DFT results

MACE-MPA-0 (machine-learned potential) gives SnSi2Ge3 (I-4m2) a formation energy from the elements of 0.07 eV atom⁻¹.
DFT-LDA predicts that AlB5N6 (Cm) (remark: doubtful: it includes the strain energy of another functional's geometry) has a formation energy from the elements of -1.54 eV atom⁻¹.
r2SCAN meta-GGA predicts that Ta3Se8 (#148) (remark: doubtful: it includes the strain energy of another functional's geometry) has a formation energy from the elements of -0.49 eV atom⁻¹.
DFT (PBEsol) gives Ga2InAsSb2 (P3m1) a formation energy from the elements of -0.11 eV atom⁻¹.
r2SCAN meta-GGA predicts that InPO4 (#62) has a formation energy from the elements of -2.29 eV atom⁻¹.
DFT (PBEsol) gives MgSb2 (#38) a formation energy from the elements of -0.05 eV atom⁻¹.
DFT (PBE) predicts that ScAl2BSb4 (#156) has a formation energy from the elements of 0.08 eV atom⁻¹.
DFT (PBEsol) gives Nb3Mn3Al2 (#160) (remark: doubtful: it includes the strain energy of another functional's geometry) a formation energy from the elements of -0.11 eV atom⁻¹.
SCAN predicts that HfZr3O8 (#25) (remark: doubtful: it includes the strain energy of another functional's geometry) has a formation energy from the elements of -3.83 eV atom⁻¹.
BLYP predicts that NaSbTe2 (#123) has a formation energy from the elements of -0.41 eV atom⁻¹.
DFT (PBEsol) gives Ge3Zr2TiO9 (Amm2) a formation energy from the elements of -2.33 eV atom⁻¹.
PBE+D3(BJ) predicts that TaSnS4 (P2/m) has a formation energy from the elements of -0.78 eV atom⁻¹.